* ZrHfBa2Si2O10 in #2: r2SCAN meta-GGA (remark: doubtful) conduction-band effective mass 1.71 m_0
* Al3Ga2As3Sb2 in #44, -1.5% biaxial strain in the (001) plane: DSH computed VBM–CBM gap 1.52 eV